First-principles data

| Compound | Case | Theory | Thickness d from the bottommost to the topmost atom [angstrom] | Mean outward relaxation of the nearest neighbours around the defect [angstrom] | Maximum displacement of a host atom from its unrelaxed position [angstrom] |
|---|---|---|---|---|---|
| WS2 | neutral W vacancy in a sheet, 36-atom supercell | DFT-LDA | 3.116 | 0.022 | 0.050 |